Q: What does DFT-PBEsol give for a neutral Zn vacancy (site 4 of 4) in Zn2SSe (space group Pmc21) (32-atom cell)?
A: The calculated largest energy gap near the Fermi level is 1.642 eV and the calculated energy gap between occupied and unoccupied states is 0.000 eV.

Q: What does hybrid DFT (HSE06) give for Nb substituting for Al (4-fold site) in Ca2Al2O5 (space group Ima2) (1 in 8)?
A: The calculated largest energy gap near the Fermi level is 2.667 eV and the calculated energy gap between occupied and unoccupied states is 2.438 eV.